Computed values

crystal & symmetry & system & functional & remark & result \\
\hline
2H-MoS2 & P63/mmc & C on S's site & DD-RSH-CAM & - & emission linewidth at 300 K for electron capture by the 0 charge state 0.19 eV \\
alpha-Al2O3 & R-3c & Zn on Al's site & DD-RSH-CAM & a lower state may be missing; this method missed its lab check on levels & emission linewidth at 300 K for electron capture by the 0 charge state 0.87 eV \\
A-type La2O3 & - & Ce atom occupying a La lattice site (Ce_La) & DD-RSH-CAM & not checked against measurements & full width at half maximum of the emission band at 300 K for hole capture at charge 0 0.79 eV \\
alpha-GeTe & R3m & interstitial Mn & HSE06 & a lower state may be missing; this method missed its lab check on levels & full width at half maximum of the emission band at 300 K for hole capture at charge +1 0.20 eV \\
beta-Si3N4 & P63/m & Ce on Si's site & HSE06 & not checked against measurements & full width at half maximum of the emission band at 300 K for hole capture at charge -1 0.65 eV \\
β-Ga2O3 & C2/m & Ni atom occupying a Ga lattice site (Ni_Ga), 4i Wyckoff site, 6 O neighbours, mean distance 2.00 Å & DD-RSH-CAM & this method missed its lab check on levels & emission linewidth at 300 K for electron capture by the 0 charge state 0.68 eV \\
Hf1 O4 Zr1 & P2_1 & Cu atom occupying a Zr lattice site (Cu_Zr), ordered alloy & HSE06 & this method missed its lab check on levels & full width at half maximum of the emission band at 300 K for hole capture at charge -3 0.78 eV \\
ferroelectric orthorhombic ZrO2 & - & Cl atom occupying an O lattice site (Cl_O), Wyckoff 4a site, coordinated by 3 Zr and 1 O, mean neighbour distance 2.23 Å & HSE06 & the carriers may be the host's own; may be too deep; a charge may not be stable; this method missed its lab check on levels & full width at half maximum of the emission band at 300 K for hole capture at charge 0 0.59 eV \\
B-Nb2O5 & - & interstitial Al (Al_i) & HSE06 & a lower state may be missing; this method missed its lab check on levels & full width at half maximum of the emission band at 300 K for hole capture at charge +2 0.70 eV \\
cubic diamond (C) & - & substitutional Ag dopant (Ag_C) & DD-RSH-CAM & - & full width at half maximum of the emission band at 300 K for hole capture at charge -1 0.29 eV \\
anatase TiO2 & I4_1/amd & Fe atom occupying a Ti lattice site (Fe_Ti) & DD-RSH-CAM & a charge may not be stable; this method missed its lab check on levels & emission linewidth at 300 K for electron capture by the 0 charge state 0.78 eV \\
zinc-blende AlAs & F-43m & Ru on Al's site & HSE06 & - & emission linewidth at 300 K for electron capture by the +1 charge state 0.27 eV \\
4H-SiC & - & Mo atom occupying a C lattice site (Mo_C), substitutional site 2b, coordination number 4 with Si ligands, mean bond length at the site 1.88 Å & HSE06 & - & full width at half maximum of the emission band at 300 K for hole capture at charge 0 0.37 eV \\
wurtzite GaN & P63mc & interstitial Pd & DD-RSH-CAM & a lower state may be missing; a charge may not be stable; this method missed its lab check on levels & emission linewidth at 300 K for electron capture by the +1 charge state 0.58 eV \\
rutile GeO2 & P4_2/mnm & Mg atom occupying a Ge lattice site (Mg_Ge) & HSE06 & - & emission linewidth at 300 K for electron capture by the -1 charge state 0.74 eV \\
α-quartz SiO2 & P3_221 & Ir atom occupying a Si lattice site (Ir_Si) & HSE06 & - & full width at half maximum of the emission band at 300 K for hole capture at charge -1 0.76 eV \\
B-Ta2O5 & - & interstitial Ti (Ti_i) & HSE06 & a lower state may be missing; this method missed its lab check on levels & full width at half maximum of the emission band at 300 K for hole capture at charge +3 0.75 eV \\
tetragonal rutile SnO2 & - & La atom occupying a Sn lattice site (La_Sn) & DD-RSH-CAM & a lower state may be missing; this method missed its lab check on levels & emission linewidth at 300 K for electron capture by the 0 charge state 0.72 eV \\
zinc-blende GeSi & - & Cd atom occupying a Ge lattice site (Cd_Ge) & DD-RSH-CAM & a charge may not be stable & full width at half maximum of the emission band at 300 K for hole capture at charge -1 0.17 eV \\
h-BN & P63/mmc & Ti on B's site & DD-RSH-CAM & this method missed its lab check on levels & full width at half maximum of the emission band at 300 K for hole capture at charge 0 0.67 eV \\
Dy2O3 & Ia-3 & Zr on Dy's site, on the 8a site with 6 O neighbours at a mean 2.28 Å & HSE06 & a lower state may be missing; this method missed its lab check on levels & full width at half maximum of the emission band at 300 K for hole capture at charge 0 0.68 eV \\
B4C & Cm & interstitial Fe & DD-RSH-CAM & a lower state may be missing; this method missed its lab check on levels & full width at half maximum of the emission band at 300 K for hole capture at charge 0 0.45 eV \\
macedonite (PbTiO3) & - & Si atom occupying a Pb lattice site (Si_Pb) & DD-RSH-CAM & a lower state may be missing & full width at half maximum of the emission band at 300 K for hole capture at charge +1 0.88 eV \\
sellaite (MgF2) & - & Zn atom occupying a Mg lattice site (Zn_Mg) & DD-RSH-CAM & - & emission linewidth at 300 K for electron capture by the +1 charge state 1.01 eV \\
cubic Sc2O3 & Ia-3 & La atom occupying a Sc lattice site (La_Sc), Wyckoff 8a site, 6-fold coordinated by O, mean neighbour distance 2.12 Å & DD-RSH-CAM & - & emission linewidth at 300 K for electron capture by the +1 charge state 0.79 eV \\
β-YF3 & - & Ge atom occupying an Y lattice site (Ge_Y) & HSE06 & this method missed its lab check on levels & full width at half maximum of the emission band at 300 K for hole capture at charge -2 0.82 eV \\
ZB GaAs & - & Na atom occupying a Ga lattice site (Na_Ga) & HSE06 & may be too deep & emission linewidth at 300 K for electron capture by the -1 charge state 0.27 eV \\
ferroelectric LiNbO3 & - & Al atom occupying a Li lattice site (Al_Li) & DD-RSH-CAM & - & full width at half maximum of the emission band at 300 K for hole capture at charge +1 0.69 eV \\
InAl7N8 & Cm & Zn on In's site, an ordered alloy & HSE06 & a charge may not be stable; a lower state may be missing; not checked against measurements & emission linewidth at 300 K for electron capture by the 0 charge state 0.53 eV \\
w-AlN & - & Re atom occupying an Al lattice site (Re_Al) & DD-RSH-CAM & - & emission linewidth at 300 K for electron capture by the +2 charge state 0.64 eV \\
Al7 B1 N8 & Cm & Zr atom occupying a B lattice site (Zr_B), ordered alloy & DD-RSH-CAM & this method missed its lab check on levels & full width at half maximum of the emission band at 300 K for hole capture at charge 0 0.64 eV \\
m-HfO2 & - & F atom occupying an O lattice site (F_O), Wyckoff 4e, neighbour shell 3 × Hf + 1 × O, d_avg = 2.19 Å & DD-RSH-CAM & a charge may not be stable; this method missed its lab check on levels & full width at half maximum of the emission band at 300 K for hole capture at charge 0 0.68 eV \\